DFT results

Formula & Case & Theory & Remark & Arrhenius activation energy of the reaction from the adsorbed state (250 °C) [eV] & Log10 of the rate constant of the reaction from the adsorbed state in s⁻¹ (250 °C) & Log10 of the reverse rate constant in s⁻¹ (250 °C) & Arrhenius activation energy of desorption of the gaseous product (250 °C) [eV] & Log10 of the rate constant of desorption of the gaseous product in s⁻¹ (250 °C) & Log10 of the forward rate per site in s⁻¹, ignoring the reverse reaction (250 °C) \\
\hline
a-SiO₂ (4.1 OH/nm²) & reaction O-H* + Ru(EtCp)2 → O-Ru(EtCp)* + EtCpH (Ru(EtCp)2 = bis(ethylcyclopentadienyl)ruthenium) at a full inhibitor layer of acetylacetone (enol) (bound by Hacac → C5H7O2* + H*; 0.7 per nm²), 1.45 nm² cell, gas at 10 Pa & transition-state theory on rev-vdW-DF2//r2SCAN+rVV10 & not checked against measurements; one patch of a glass that a learned potential made; the slab has a lower form; with estimated vibrations & 1.92 & -7.4 & 1.7 & 1.99 & -1.4 & -13.2 \\